Calculations on a film with its surfaces parallel to the (001) planes of RhPtPd4 (thickness: approx. 13 Å, indexing: ordered cell) with DFT-PBEsol yield a cell length a of 8.125 Å, a b-axis lattice constant of 10.22 Å, a ⟨d_NN⟩ of 2.648 Å and a vertical height h between the lowest and highest atoms of 11.83 Å.

Calculations on the point defect Li_Ag (site 3 of 5) in PdAg5Sn2 (P3m1, No. 156) (dopant: Li, 5%) with DFT-r2SCAN (remark: doubtful: differences from other cells or methods may come from unequal k-meshes, smearings or other settings) yield a cell length a of 3.101 Å, a c lattice constant of 18.30 Å and a mean distance between the dopant and its 12 nearest neighbours of 3.028 Å.

With r2SCAN+D3(BJ), we obtain for TaMo4S6Se4 (Cm, No. 8) a cell length a of 12.53 Å, a b-axis lattice constant of 3.266 Å and a c lattice constant of 14.71 Å.

Calculations on the point defect Hf_V in VRh3 (Pm-3m, No. 221) (substitution level 1/8) with DFT-PBEsol yield a cell length a of 3.773 Å, a mean distance between the dopant and its 12 nearest neighbours of 2.729 Å and an atomic volume change ΔΩ/Ω_0 of 1.465 %.

Calculations on KTlPb2Br6 (R3, No. 146) with DFT-r2SCAN yield a cell length a of 8.093 Å and a c lattice constant of 20.41 Å.

With DFT-r2SCAN, we obtain for the point defect Cd_Ag in Fr3Ag3Sb2 (R-3m, No. 166) (substitution level 1/12) a cell length a of 6.838 Å, a c lattice constant of 23.55 Å, a mean distance between the dopant and its 2 nearest neighbours of 2.744 Å and an atomic volume change ΔΩ/Ω_0 of 0.436 %.

With DFT-r2SCAN, we obtain for ZrTiCu (I4mm, No. 107) a cell length a of 3.077 Å, a c lattice constant of 10.91 Å, a mass per unit volume of 6.517 g/cc, a ⟨d_NN⟩ of 2.723 Å and a minimum interatomic distance of 2.621 Å.

Calculations on Nb2WMo (P4/mmm, No. 123) with DFT-r2SCAN yield a cell length a of 3.221 Å and a c lattice constant of 6.449 Å.